Computed values

formula  space group  system  theory  remark  result
baddeleyite-type HfO2  -  pair made of Ti substituting for Hf and Sn substituting for Hf (Ti_{Hf}–Sn_{Hf}), charge +1, spin 1/2, about C1 symmetry, nucleus: O with 1 Sn at 2.03 Å and 2 Hf at 2.07 to 2.18 Å, 2.8 Å from the atom with the most spin  DFT-HSE06  -  ¹⁷O hyperfine coupling (Axx + Ayy + Azz)/3 -3.67 MHz; uniaxial hyperfine constant b of the oxygen-17 nucleus (A∥ = a + 2b) -4.71 MHz; ¹⁷O CQ -4.23 MHz; electric field gradient asymmetry parameter 0.49; Voronoi atomic spin population ρ 0.024 electrons; PAW-sphere s spin population of the atom 0.001 electrons
elementary step Zn(Me-amd)(C2H5)* → Zn(C2H5)* + Me-amd* on the Ni(111) surface  -  Me-amd: N,N'-dimethylacetamidinate  optB88-vdW//rev-vdW-DF2  the same calculation in rev-vdW-DF2 missed its lab check; no saddle was found on the path  forward barrier on the proposed reaction coordinate, measured from the adsorbed reactant 0.00 eV; energy of the highest point on the proposed path relative to the gas-phase reactant -2.60 eV
rutile SnO2  -  P substituting for O (P_{O}), net magnetization 0 μB (q = +7), 1 μB (q = +6), metastable geometry for q = +6  DFT-r2SCAN  it has rearranged away from the named sites; one charge is never the lowest (negative U); an unsure charge correction; this method missed its lab check  (7+/6+) defect level above the top of the valence band 0.37 eV; (7+/6+) defect level below the bottom of the conduction band 1.41 eV
orthorhombic (Pca2_1) HfO2(111) ferroelectric capacitor with Ru(0001) electrodes at zero bias  -  6 cation planes thick, hcp Ru strained to fit the film, abrupt single-domain model, polarization counted from cubic fluorite, with 1/2 H added for each outermost cation at its top interface  r2SCAN+rVV10  not checked against measurements; such voltages were far off in lab checks, mostly with the wrong sign  internal bias voltage at zero displacement field (top minus bottom electron barrier height) 0.02 V
β-Si3N4  -  pair made of Hf substituting for Si and B substituting for Si (Hf_{Si}–B_{Si}), charge 0, spin 1/2, about Cs symmetry, nucleus: B with 4 N at 1.56 to 1.69 Å, part of the defect, 1.59 Å from the atom with the most spin  r2SCAN on HSE06 geometries  -  ¹¹B quadrupolar coupling constant CQ -0.81 MHz; Voronoi atomic spin population ρ -0.013 electrons
amorphous Ga-Zn oxide (Ga:Zn = 5:1)  -  Ga atom (neighbours O at 1.82, 1.87, 1.94, 1.95 and 2.05 Å; nearest metal Ga at 2.85 Å; 3.02 Å from the defect) at an O vacancy (charge +2; the missing O was bonded to 3 Ga; nearest metals Ga at 2.6 Å, Ga at 2.7 Å, Ga at 2.8 Å, Ga at 3.0 Å and Ga at 3.4 Å)  DFT-r2SCAN  such values missed their lab check; a learned potential made the glass; the sign means little, as η is near 1  gallium-71 quadrupolar coupling C_Q -14.1 MHz; quadrupolar asymmetry parameter ηQ 0.91
Si nitride Si-N scission by H3PO4 (Si(NHSiH3)2(NH2)-NH2 cluster, aqueous phase)  -  microsolvated by 3 extra waters, 1 mol/L etchant, associative route  r2SCAN-D4/SMD//B3LYP-D4  this method missed its lab check; no saddle was found, so a constrained structure stands in for it  first transition-state free energy referenced to the reactants at infinite separation (silicon–oxygen bond formation, 25 °C) 9.1 kJ mol⁻¹
thermal ALD of Al3Ta on Al-terminated Al3Ta(110) from TaCp(CO)4, then Al(CH3CH(CH2)CH3)3  -  doses: 10 Pa for 2 s then 100 Pa for 10 s, with 5 s purges  a mean-field microkinetic model on optB88-vdW//rev-vdW-DF2 (worse than guessing on published processes)  this model missed its lab check; the model has no sink for the precursor's carbon, so any that stays limits growth; saturation is unsure, as dense layers rebuild the surface; the cycles deposit an excess of the co-reactant's metal; the co-reactant alone keeps depositing its own metal; not yet steady  net growth per cycle (GPC) of Al at 400 °C 13000 atoms/nm²
ScCl3* dissociation to ScCl2* and Cl* on the Al/Sc-terminated Al3Sc(111) surface at a preadsorbed C2H5 coverage of 5.2 nm⁻²  -  surface cell area 1.16 nm²  RPBE//rev-vdW-DF2  the saddle has no imaginary mode on a rigid slab; the layer rearranges into a higher form than its reference, and a lower one may exist; getting through the layer probably has a higher barrier; it binds differently on the clean surface  ΔΔE_TS (covered − clean, each vs. gas phase) 2.31 eV
bimolecular gas-phase exchange W(CH3)6 + Zn(C2H5)2 → W(C2H5)(CH3)5 + Zn(C2H5)(CH3)  -  -  ωB97M-V//ωB97X-D3(BJ)  not checked against measurements  enthalpy of the singlet transition state for step 1 of 2 relative to the separated reactants at 298 K 0.7 kJ mol⁻¹
zinc-blende GaAs  No. 216  interstitial Fe atom (Fe_{i}), charge +2, spin 2, about C3v symmetry, nucleus: Fe with 4 As at 2.48 to 2.61 Å and 6 Ga at 2.86 to 3.00 Å, part of the defect and with the most spin  DFT-HSE06  transition-metal guests' couplings missed their lab check; the orbital term is left out, and may be large  principal value of A(⁵⁷Fe) closest to zero -7.59 MHz; ⁵⁷Fe hyperfine coupling constant A2 (principal values A1, A2, A3 in order of magnitude) -7.59 MHz; largest-magnitude principal value of the ⁵⁷Fe hyperfine tensor -20.9 MHz; core contribution to A_iso(⁵⁷Fe) -28.0 MHz
amorphous indium zinc oxide with an atomic In:Zn ratio of 1:5  -  In atom (bonded to 5 O at 2.08 to 2.18 Å), melt-quench model no. 6, without defects  DFT-r2SCAN  such values missed their lab check, which had only other elements; a learned potential made the glass  nuclear quadrupole interaction constant C_Q(¹¹⁵In) 129 MHz; quadrupolar asymmetry parameter ηQ 0.77